Simulation summary

crystal & space group & method & result \\
\hline
tetragonal actinium oxyiodide & P4/nmm & DFT (PBE) & cell volume per atom 31.8 Å3/atom \\
hexagonal MnBe2 & P63/mmc & r2SCAN meta-GGA & maximum magnetic moment on an individual atom 3.06 Bohr magnetons; magnetization 0.00 T; magnitude of the spin polarization at the Fermi level 0.0 %; energy advantage of parallel spin alignment over the best alternative arrangement -225.9 meV per magnetic atom \\
hexagonal Ba2AlSi3 & P6/mmm & r2SCAN meta-GGA & density 4.07 g/cc; energy above the lowest-energy combination of other phases 14 meV per atom; cohesive energy per atom 4.06 eV/atom; electronic density of states at the Fermi level N(E_F) 0.44 per eV per atom \\
trigonal Ce2Ni3RuAl2 & P3m1 & r2SCAN meta-GGA & formation energy -0.46 eV/atom \\
monoclinic Ca(OH)Cl·5H2O & C2 & r2SCAN meta-GGA & formation energy -1.29 eV/atom \\
monoclinic BiMgO2Cl & P21/m & G0W0 with spin-orbit coupling & theoretical band-gap energy 5.35 eV \\
trigonal BaWON2 & P3m1 & r2SCAN meta-GGA & density 8.91 g/cc; cohesive energy per atom 5.99 eV/atom \\
orthorhombic potassium ferrite & Pbca & r2SCAN+U & net spin moment 0.00 μB per atom \\